First-principles data

Compound  Symmetry  Functional  Alloy formation enthalpy from the R-3m parent compounds Ba2Pt and Ba2Ni [meV atom⁻¹]
Ba8NiPt3  R-3m  SevenNet-0 (machine-learned potential)  1.311